Crystal; Symmetry; System; Method; Remark; Hf 4f core-level shift (CLS) referenced to the ideal bulk crystal [eV]
monoclinic hafnia; P2₁/c, #14; ruthenium incorporated on the hafnium sublattice, charge -2, atom: Hf with 7 O at 1.97 to 2.28 Å, 3.9 Å from the defect; PBEsol ΔSCF on r2SCAN geometries; "such values missed their lab check, which had only other elements; the frozen core may make Hf's shifts 10 to 20% too large; less sure, as charge may have moved towards the hole"; -0.81